DFT results

Compound  Theory  ⁴T_2 absorption [eV]  ⁴T_2 Stokes shift [eV]  Emitted photon energy [eV]
K2SiF6:Mn⁴⁺  VASP and PySCF (embedded CASSCF)  2.656  0.371  2.285